## diffusion of the pair of substitutional S and a vacancy on Si sites along the coincidence interface of tetragonal MoSi2(110) with β-Si3N4(0001), 3:1 coincidence cell, rotation angle 29.9°, Si3N4 strained by 3.1% and 2.8%
r²SCAN results
remark: this method missed its lab check; an idealized interface
E_seg relative to the same defect in bulk MoSi2 (negative = bound): -1.69 eV

## diffusion of the interstitial C along the coincidence interface of tetragonal MoSi2(110) with bcc Ta(110), CSL-type match of 3:7 surface cells, in-plane rotation 24.7°, Ta strain 1.4% and -3.1%
RPBE results
remark: the same calculation in r2SCAN missed its lab check; an idealized interface; the defect probably lies lower away from the interface
E_seg relative to the same defect in bulk MoSi2 (negative = bound): -4.53 eV

## diffusion of the interstitial H along the (112)[1-10] symmetric tilt grain boundary in C11b MoSi2
r²SCAN results
remark: not checked against measurements
E_seg relative to the same defect in bulk MoSi2 (negative = bound): -0.90 eV